Simulation summary

| Compound | Symmetry | Case | Method | Remark | Result |
|---|---|---|---|---|---|
| orthorhombic Au2Al | No. 36 | (010) surface plane, 13.3 Å thick | BEEF-vdW | - | electronic DOS in a window of about ±0.2 eV centered on the Fermi energy 0.275 states/eV per atom |
| cubic Mo3Al2C | No. 213 | silicon substitutional on aluminum, substitution level 1/8 | HSE | - | electronic DOS in a window of about ±0.4 eV centered on the Fermi energy 0.443 states/eV per atom |
| trigonal InGa2N2As | No. 156 | neutral antisite arsenic on the indium sublattice (site 1 of 2), 48 atoms/cell | HISS | - | computed energy gap between occupied and unoccupied states 0.000 eV |
| cubic Mn2CoAl | No. 216 | niobium substitutional on cobalt, substitution level 1/8 | r²SCAN | doubtful | total spin magnetic moment of the cell 60 μ_B; highest spin moment of any atom 3.630 μ_B |
| orthorhombic LaCoNiGa5 | No. 44 | - | HSE | - | computed band gap 0.00 eV |
| tetragonal CaAl2Se4 | No. 97 | (100) surface plane, 11.2 Å thick | SCAN | - | E_vac − E_CBM 3.19 eV |
| monoclinic YZr5N6 | No. 12 | (010) surface plane, 14.6 Å thick | GGA-PBEsol | - | electronic DOS in a window of about ±0.2 eV centered on the Fermi energy 0.311 states/eV per atom |
| monoclinic ZrTi4Ir | No. 12 | (010) surface plane, 6.7 Å thick | HSE12 | doubtful: it includes the strain energy of another functional's geometry | surface energy per unit area 2.15 J/m² |
| tetragonal Zr3MoRh2 | No. 123 | neutral antisite molybdenum on the zirconium sublattice (8-fold site), 24 atoms/cell | r²SCAN | - | average outward relaxation of the first-neighbor shell around the defect -0.004 Å; largest atomic shift in the host crystal 0.120 Å |
| tetragonal Sc4GeS3 | No. 139 | (100) surface plane, 13.1 Å thick | vdW-DF-C09 | doubtful: it includes the strain energy of another functional's geometry | surface energy per unit area 0.98 J/m² |
| cubic ScCoPdAl | No. 216 | - | GGA-PBEsol | - | a 6.121 Å; crystal density 6.874 g/cc; mean nearest-neighbor separation 2.650 Å; shortest interatomic distance d_min 2.650 Å |
| FeB2 (iron diboride) | - | (10-10)-oriented slab, thickness ≈ 10 Å, Ru substituted for the outermost Fe | SCAN+rVV10 | - | work function 4.79 eV |
| orthorhombic IrNi5Zn6 | No. 65 | - | r²SCAN | - | a 4.073 Å; length of lattice vector b 12.21 Å; lattice parameter c 5.760 Å; crystal density 10.18 g/cc; mean nearest-neighbor separation 2.454 Å; shortest interatomic distance d_min 2.431 Å |
| K2LiGaAs2 | Cmce | (110) surface, 14.4 Å film | HSE | - | computed band gap 1.53 eV |
| La3Au2As4 | C2/m | - | vdW-DF3-opt2 | - | electronic DOS in a window of about ±0.2 eV centered on the Fermi energy 0.318 states/eV per atom |
| Tl3NbO4 | Imm2 | Cd substituting for Tl (3-fold site), 1 in 12 | HISS | - | computed largest energy gap near the Fermi level 1.819 eV; computed energy gap between occupied and unoccupied states 1.472 eV; total spin magnetic moment of the cell 1 μ_B; highest spin moment of any atom 0.124 μ_B |
| Pd2AgSn | Fm-3m | (110) surface, 6.8 Å film | r2SCAN+SOC | - | computed band gap 0.00 eV |
| InAlSe2 | P-1 | (100) surface, 14.8 Å film | GGA-PBEsol | - | VBM depth below vacuum 4.90 eV |
| hexagonal ordered V2Ge0.5Si0.5N | No. 187 | - | PET-OMat-S (machine-learned potential) | - | V/N 11.5 Å^3/atom |
| tetragonal Pt12Pd3Ga | No. 123 | neutral antisite palladium on the platinum sublattice (site 3 of 5), 32 atoms/cell | r²SCAN | - | electronic DOS in a window of about ±0.4 eV centered on the Fermi energy 1.211 states/eV per atom |
| trigonal AgCuAl4 | No. 156 | - | GGA-PBEsol | doubtful | electronic DOS in a window of about ±0.2 eV centered on the Fermi energy 0.336 states/eV per atom |
| Cr3Si-type trimolybdenum silicide | - | indium substitutional on silicon, substitution level 1/8 | r²SCAN | - | electronic DOS in a window of about ±0.4 eV centered on the Fermi energy 0.470 states/eV per atom |
| orthorhombic W3SeS | No. 63 | - | rev-vdW-DF2 | doubtful: it includes the strain energy of another functional's geometry | formation energy per atom 0.00 eV atom⁻¹ |
| orthorhombic InGa2As3 | No. 25 | neutral antisite arsenic on the indium sublattice, 24 atoms/cell | r²SCAN | doubtful | total spin magnetic moment of the cell 0.104 μ_B; highest spin moment of any atom 0.016 μ_B |